Within DFT (PBEsol), Ba3SSe2 (Immm) is found to have a hole conductivity effective mass (directional harmonic mean) of 0.468 m0, a modulus of rigidity (Hill average) of 24.13 GPa, a Hill-averaged Young's modulus of 60.75 GPa, a VRH Poisson's ratio of 0.259 and a polycrystalline longitudinal sound velocity of 3.898 km/s.
BaZn2P2 (P-3m1) (in the unit cell of SrZn2P2) was studied in DFT-LDA (remark: doubtful: the gap is so narrow that the bands may be inverted), where its hole conductivity effective mass (directional harmonic mean) equals 0.190 m0.
Within optB86b-vdW, Li3PO4 (I-42m) (remark: doubtful) is found to have a hole conductivity effective mass (directional harmonic mean) of 8.101 m0.
Within DFT (PBEsol), Al8P3As4Sb (Pm) is found to have a hole conductivity effective mass (directional harmonic mean) of 0.298 m0, a modulus of rigidity (Hill average) of 39.84 GPa, a Hill-averaged Young's modulus of 101.3 GPa, a maximum zone-centre vibrational frequency of the computational cell of 437.6 1/cm, a VRH Poisson's ratio of 0.272 and an empirically estimated Vickers hardness of 6.017 GPa.
Within r2SCAN meta-GGA, Li4CaAs2 (R-3m) is found to have a hole conductivity effective mass (directional harmonic mean) of 0.367 m0.
La2CrCoO6 (R-3) was studied in PBEsol+U, where its hole conductivity effective mass (directional harmonic mean) equals 2.622 m0 and its largest local spin magnetic moment μ_spin equals 3.069 μB.
Within DFT (PBEsol), ZrGeO4 (Cmmm) is found to have a hole conductivity effective mass (directional harmonic mean) of 1.696 m0, a modulus of rigidity (Hill average) of 107.3 GPa, a Hill-averaged Young's modulus of 276.5 GPa, a VRH Poisson's ratio of 0.288 and a polycrystalline longitudinal sound velocity of 7.982 km/s.
In2AlGaSbAs3 (Cm) was studied in HSEsol+SOC, where its hole conductivity effective mass (directional harmonic mean) equals 0.094 m0 and its enthalpy of mixing ΔH_mix from the Cm end members In2Al2SbAs3 and In2Ga2SbAs3 equals 9.937 meV/atom.
In3Al2GaN6 (C2/m) was studied in r2SCAN meta-GGA, where its hole conductivity effective mass (directional harmonic mean) equals 0.584 m0, its modulus of rigidity (Hill average) equals 129.5 GPa, its Hill-averaged Young's modulus equals 324.5 GPa, its VRH Poisson's ratio equals 0.253 and its polycrystalline longitudinal sound velocity equals 7.375 km/s.
Within WC, SrSn5Te6 (C2/m) is found to have a hole conductivity effective mass (directional harmonic mean) of 0.096 m0.
CsMgZn3P3 (Pmm2) was studied in r2SCAN meta-GGA, where its hole conductivity effective mass (directional harmonic mean) equals 0.453 m0.
KCaI2Br (Cmcm) was studied in r2SCAN meta-GGA, where its hole conductivity effective mass (directional harmonic mean) equals 1.092 m0, its maximum zone-centre vibrational frequency of the computational cell equals 198.7 1/cm and its enthalpy of mixing ΔH_mix from the Cmcm end members KCaBr3 and KCaI3 equals -3.052 meV/atom.
Within rSCAN, MgHgBe2Te4 (P3m1) is found to have a hole conductivity effective mass (directional harmonic mean) of 0.291 m0.
Within DFT (PBEsol), MgCd2ZnSe4 (P-42m) is found to have a hole conductivity effective mass (directional harmonic mean) of 0.251 m0, a modulus of rigidity (Hill average) of 17.61 GPa, a Hill-averaged Young's modulus of 47.60 GPa, a C11 of 68.28 GPa and a C12 of 46.53 GPa.
Within r2SCAN meta-GGA, Au2MgSiS4 (Pmn21) (remark: doubtful) is found to have a hole conductivity effective mass (directional harmonic mean) of 0.692 m0.
Within DFT (PBEsol), HfZrGe2O8 (I-4m2) is found to have a hole conductivity effective mass (directional harmonic mean) of 2.360 m0, a modulus of rigidity (Hill average) of 87.03 GPa, a Hill-averaged Young's modulus of 229.3 GPa, a maximum zone-centre vibrational frequency of the computational cell of 887.0 1/cm, an enthalpy of mixing ΔH_mix from the I41/amd end members ZrGeO4 and HfGeO4 of 0.140 meV/atom and a VRH Poisson's ratio of 0.317.